* (100) face of bare copper, ordered monolayer of the alkyne C14H26 (R-C≡CH → RCC* + ½ H2, R = dodecyl), 2-molecule cell, 5.26 molecules/nm²: r2SCAN+rVV10 on rev-vdW-DF2 geometries (remark: this kind of calculation missed its lab check; such changes were mostly too negative) change in work function on coating -2.03 eV
* zinc monoselenide in F4̄3m, (111) lamella of four hexagonal-stacked layers, both interfaces combined: LDA on r2SCAN geometries step in an electron's potential energy across the fault (going towards the cation face) 0.001 eV